Crystal; Space group; Method; Remark; Formation energy [eV per atom]
Lu-Y-Fe-Co compound LuY2Fe3Co6; R-3m, #166; SevenNet-0 (machine-learned potential); -; -0.21
V-W-Cr compound VW3Cr4; P4/mmm, #123; PBEsol; -; -0.01
InZrSeS; R3m, #160; r²SCAN; -; -1.22
GaIn6As2Sb5; R3m, #160; HSE06; -; -0.22
Rh-Pt compound Rh2Pt; Pnma, #62; PBEsol; -; -0.02
In8Te2Se3S3; Cm, #8; LDA; doubtful: it includes the strain energy of another functional's geometry; -0.45
Cu-Zn compound Cu6Zn; R-3, #148; SevenNet-0 (machine-learned potential); -; -0.03
Ti-Mo compound Ti4Mo3; Cm, #8; HSE06; doubtful: it includes the strain energy of another functional's geometry; -0.05
barium strontium magnesium arsenide Ba2SrMg2As4; C2/m, #12; r²SCAN; -; -1.21
potassium hexafluoroiridate(V) (KIrF6); R-3m, #166; SevenNet-0 (machine-learned potential); -; -1.91
Mg-Ga compound MgGa12; Im-3, #204; r²SCAN; -; 0.07
Co-Ru-Cu-Al compound CoRu3Cu2Al6; I4mm, #107; r²SCAN; -; -0.59